{"formula": "Mg4AgGa5", "sg": "P4/mmm", "case": "(101) surface, 8.9 Å film", "xc": "GGA-PBEsol", "remark": "doubtful: the cells may differ in a second way, such as a distortion that only some of them made, so their differences needn't come from the stated change", "work function [eV]": 3.93}
{"formula": "Sc3CoAg2", "sg": "Cmmm", "case": "(010) surface, 6.8 Å film", "xc": "r²SCAN", "work function [eV]": 3.38}
{"formula": "AuCuIn4", "sg": "P4/mmm", "case": "(101) surface, 11.1 Å film", "xc": "r²SCAN", "work function [eV]": 4.17}
{"formula": "(110) AuCuSi surface", "sg": "F-43m, cubic", "case": "10.1 Å film", "xc": "vdW-DF3-opt1", "work function [eV]": 4.89}
{"formula": "(101) NiAuIn4 surface", "sg": "P4/mmm, tetragonal", "case": "3.7 Å film", "xc": "r²SCAN", "work function [eV]": 4.05}
{"formula": "(101) Sc3CoCu2 surface", "sg": "P4/mmm, tetragonal", "case": "9.0 Å film", "xc": "LDA", "work function [eV]": 3.61}
{"formula": "(110) MnPd4Al5 surface", "sg": "P4/mmm, tetragonal", "case": "8.5 Å film", "xc": "HSE", "work function [eV]": 4.76}
{"formula": "CaTlTeI", "sg": "R3m, rhombohedral", "case": "nanosheet, 3 layers", "xc": "HSE", "remark": "doubtful", "work function [eV]": 6.33}
{"formula": "(11-20) CoNiCu3 surface", "sg": "R3m, rhombohedral", "case": "6.2 Å film", "xc": "GGA-PBEsol", "work function [eV]": 4.58}
{"formula": "(001) BaPt4Si4 surface", "sg": "I4/m, tetragonal", "case": "9.2 Å film", "xc": "HSE", "work function [eV]": 4.07}
{"formula": "(100) Fe2Ir5Ni2 surface", "sg": "C2/m, monoclinic", "case": "10.5 Å film", "xc": "HISS", "remark": "not the ground state", "work function [eV]": 4.65}
{"formula": "CoPTe", "sg": "Pmn21", "case": "(100) surface, 9.0 Å film", "xc": "LDA", "work function [eV]": 4.94}
{"formula": "(100) SrRuRhP2 surface", "sg": "I-4m2, tetragonal", "case": "5.9 Å film", "xc": "HSE", "work function [eV]": 4.09}
{"formula": "(100) LaRhNiGa2 surface", "sg": "P4/nmm, tetragonal", "case": "8.5 Å film", "xc": "r2SCAN+rVV10", "work function [eV]": 3.94}
{"formula": "(10-10) CaNi2 surface", "sg": "P63/mmc, hexagonal", "case": "13.0 Å film", "xc": "HSE", "work function [eV]": 2.79}
{"formula": "ordered Hf0.5Zr0.5SSe", "case": "substitutional Bi on the Zr site (Bi(Zr)) in a sheet, 16.7% Bi", "xc": "HSE", "work function [eV]": 6.75}
{"formula": "(100) Ca2Pd3Sb2 surface", "sg": "C2/m, monoclinic", "case": "5.0 Å film", "xc": "GGA-PBEsol", "work function [eV]": 3.70}
{"formula": "(11-20) RuPt surface", "sg": "P-6m2, hexagonal", "case": "4.1 Å film", "xc": "WC", "work function [eV]": 5.19}
{"formula": "LaTe2S", "sg": "Cmcm, orthorhombic", "case": "nanosheet, 1 layer", "xc": "HSE06+D3(BJ)", "remark": "doubtful", "work function [eV]": 4.92}
{"formula": "SrMnGe", "sg": "P4/nmm", "case": "(100) surface, 9.9 Å film", "xc": "EV93", "work function [eV]": 2.69}
{"formula": "(11-20) Zr3NbC2N2 surface", "sg": "R-3m, rhombohedral", "case": "4.8 Å film", "xc": "vdW-DF", "work function [eV]": 2.87}
{"formula": "(001) Ag4Zn2Ga5 surface", "sg": "C2/m, monoclinic", "case": "12.6 Å film", "xc": "HSE", "work function [eV]": 4.32}
{"formula": "(110) HfNbMn2 surface", "sg": "Fm-3m, cubic", "case": "4.3 Å film", "xc": "mBEEF", "remark": "doubtful", "work function [eV]": 4.07}
{"formula": "(11-20) Ta2AlC surface", "sg": "R3m, rhombohedral", "case": "7.7 Å film", "xc": "GGA-PBEsol", "work function [eV]": 3.75}